Task: estimate the r2SCAN with HSE06 band edges result for the Sr–a-ZrO2 interface (remark: a learned potential made the glass; doubtful).
Answer: hole barrier 4.35 eV

Task: estimate the DFT-r2SCAN result for Mo3Si on InGaAs2(001).
Answer: interface energy 1.19 J/m²

Task: estimate the r2SCAN+rVV10 with HSE06 band edges result for Fm-3m Xe(110) on F-43m NbRuSb(110).
Answer: valence offset (film less substrate) -4.37 eV and conduction offset (film less substrate) 1.60 eV

Task: estimate the r2SCAN+rVV10 with HSE06 band edges result for I4/mmm NbGa3(101) on R-3c MgCO3(10-14) (remark: this method failed a lab check: a barrier's change between two metals on one substrate).
Answer: electron barrier 2.38 eV and hole barrier 4.77 eV

Q: What does r2SCAN+rVV10 give for trigonal Mg4Ta2O9 (0001) with an orthorhombic NbB (001) overlayer?
A: The shortest distance across is 2.20 Å and the interface dipole is 1.51 eV.

Q: What does r2SCAN+rVV10 with HSE06 band edges give for Fm-3m SrTe(100) on Fm-3m ZrO2(110)?
A: The valence offset (film less substrate) is 2.73 eV and the conduction offset (film less substrate) is -0.0667 eV.

Q: What does r2SCAN with HSE06 band edges give for the Sc–a-ZrO2 interface (remark: a learned potential made the glass; doubtful)?
A: The hole barrier is 4.27 eV.

Task: estimate the r2SCAN+rVV10 with HSE06 band edges result for InSe (0001) (P63/mmc) on top of rhombohedral Ba2NF (01-12), lattice match 2.
Answer: valence offset (film less substrate) -0.974 eV and conduction offset (film less substrate) -1.69 eV

Q: What does r2SCAN+rVV10 with HSE06 band edges give for hexagonal CdS (0001)A on top of rhombohedral Ga2O3 (0001)?
A: The valence offset (film less substrate) is 1.46 eV and the conduction offset (film less substrate) is -0.980 eV.

Task: estimate the r2SCAN+rVV10 result for cubic Y3Al5O12 (110) with a cubic GaSb (110) overlayer.
Answer: shortest distance across 1.92 Å

Task: estimate the r2SCAN+rVV10 result for Cmcm ZrSi2(001) on R-3c LaAlO3(10-14).
Answer: shortest distance across 1.73 Å and interface dipole 1.14 eV

Task: estimate the r2SCAN+rVV10 result for Fd-3m ZrW2(111) on R-3c NdAlO3(0001), fit 3.
Answer: shortest distance across 2.08 Å and interface dipole 0.0739 eV